Computed values

When NpS2 (space group P4/nmm) is calculated with HSE06, the magnetic moment is 1.27 μB/atom.
When ZrCrTa2C4 (space group C2/m) is calculated with PBEsol (remark: doubtful: it relaxed to a cell whose proportions differ from the given one's by over 8%), the magnetic moment is 0.24 μB/atom.